Simulation summary

r²SCAN predicts that monoclinic Ta2P3 in C2/m, No. 12 has a mean density of states in a window of roughly ±0.2 eV centred on EF of 0.454 states/eV per atom.
PET-OMat-S+D3(BJ) (machine-learned potential) gives monoclinic Ba4PbSeI2 in P2/m, No. 10 (ε_biax = -1.5% in the (001) plane) a ΔE vs. the undeformed cell of 1.736 meV atom⁻¹ and a mean biaxial stress (tension positive) of -0.446 GPa.
r²SCAN gives monoclinic TaW7 in C2/m, No. 12 a crystallographic density Dx of 18.91 g/cm³, a ⟨dNN⟩ of 2.747 Å, a lattice parameter along the a axis of 5.510 Å, a unit-cell edge length b of 9.004 Å, a c-axis lattice parameter of 5.277 Å and a conventional-cell β of 99.97 deg.
PBEsol predicts that Mn4CoGe in Cmmm (remark: doubtful) has a magnetic moment per atom of 0.3 μ_B/atom.
PET-OMat-S (machine-learned potential) gives tetragonal TiNb2Si2 in P4/mbm, No. 127 an E_f of -0.7 eV/atom.
BLYP predicts that tetragonal MnAl in P4/mmm, No. 123 (+3% uniaxial strain parallel to [110]) has a mean density of states in a window of roughly ±0.2 eV centred on EF of 0.552 states/eV per atom, a mean Fermi speed of 4.502 10⁵ m/s, a spin polarisation of the electronic states near the Fermi level of -42.48 % and a maximum spin magnetic moment on a single atom of 2.198 μ_B. In experiments on unstrained MnAl (τ, P4/mmm), the ordered moment is 1.94 μB (for Mn).
HSE06 predicts that orthorhombic CsKMgPb in Ama2, No. 40 has a computed lowest direct bandgap of 0.437 eV.
HSE06 gives TbPtC2 in Amm2 (+1% uniaxial strain along [100]) a mean density of states in a window of roughly ±0.2 eV centred on EF of 0.196 states/eV per atom, a spin polarisation of the electronic states near the Fermi level of 17.53 % and a maximum spin magnetic moment on a single atom of 6.032 μ_B.
LDA gives trigonal InBSb2 in P3m1, No. 156 a mean density of states in a window of roughly ±0.2 eV centred on EF of 0.301 states/eV per atom.
r²SCAN gives tetragonal HfNbF6 in P4/mmm, No. 123 (67% unlike-species pairs, P4/mmm ordering) a mean density of states in a window of roughly ±0.4 eV centred on EF of 0.675 states/eV per atom and a total-energy difference E − E(ordered Fm-3m) of -1.795 meV atom⁻¹.
PET-OMat-S (machine-learned potential) gives monoclinic Sr2CoGa2O6 in C2/m, No. 12 (remark: without LO-TO splitting) a top zone-centre optical mode of 717 cm-1.
CHGNet 0.3.0 (machine-learned potential) predicts that tetragonal Ni3Ga in I4/mmm, No. 139 (remark: doubtful: it relaxed to a cell whose proportions differ from the given one's by over 8%) has a single-crystal elastic constant C44 of 53.84 GPa, a ν_VRH of 0.412, a speed of sound (longitudinal, polycrystalline) of 4.915 km/s, a speed of sound (shear waves, polycrystal) of 1.898 km/s and a Debye temperature from elastic constants of 284.8 K.
PET-OMat-S (machine-learned potential) gives cubic Co4CuSe8 in F-43m, No. 216 (+1.2% uniaxial strain parallel to [001]) a volume per atom of 19 Å3/atom.
PBEsol predicts that monoclinic Be2Si2SbAs3 in C2, No. 5 has an E_f of -0.1 eV/atom.
r²SCANh gives Ga4P2AsSb in P3m1 (-1.5% biaxial strain in the (0001) plane) a computed lowest direct bandgap of 0.541 eV.
PBEsol predicts that Mg4GaPb in R-3m has a volume per atom of 24 Å3/atom.
r²SCAN predicts that tetragonal Ba5Sb2OTe in P4/mmm, No. 123 has an E_f of -1.8 eV/atom.
RPA@PBEsol gives cubic CoCu in Pm-3m, No. 221 (remark: doubtful: it includes the strain energy of another functional's geometry) an E_f of 0.2 eV/atom.
SevenNet-l3i5 (machine-learned potential) gives Mg6Te5Se in C2/m (-3.6% uniaxial strain along [010], other dimensions held) a ΔE vs. the undeformed cell of 9.426 meV atom⁻¹ and a uniaxial stress (tension positive) of -3.357 GPa.
PET-OMat-S (machine-learned potential) gives tetragonal CaRhCoP2 in I-4m2, No. 119 (ε_biax = +1.5% in the (100) plane) a ΔE vs. the undeformed cell of 4.272 meV atom⁻¹ and a mean biaxial stress (tension positive) of 2.871 GPa.
LMBJ predicts that triclinic CuAs2O6 in P-1, No. 2 (ε = -2.4% along [010], all other strain components zero) has a maximum spin magnetic moment on a single atom of 0.807 μ_B.
SCAN+rVV10 predicts that C3H12AlN in R3m (at 3 GPa) has a volume per atom of 8 Å3/atom.
SevenNet-l3i5 (machine-learned potential) gives cubic Ba2ZrTaO6 in Fm-3m, No. 225 a Voigt–Reuss–Hill shear modulus of 72.55 GPa, an aggregate Young's modulus Y (VRH) of 188.4 GPa, a single-crystal elastic constant C11 of 286.2 GPa, a single-crystal elastic constant C12 of 90.39 GPa, a single-crystal elastic constant C44 of 59.27 GPa and a ν_VRH of 0.298.
QSGW gives rhombohedral LiIrSi2O6 in R3, No. 146 a computed band gap of 5.9 eV.